Simulation summary

* parallel bilayer of BN with its upper layer shifted 5/12 of the cell's long diagonal from Ab Ab stacking, under a vertical pressure of 0.5 GPa, sites lettered from the bottom, anions in capitals, Ab Bc is at 1/3: r²SCAN+rVV10 (remark: not checked against measurements) energy (enthalpy) relative to Ab Bc stacking 2.84 meV per unit cell, interlayer gap Δz between the interfacial atomic planes 3.268 Å, out-of-plane potential difference (top minus bottom, in vacuum) 88.5 mV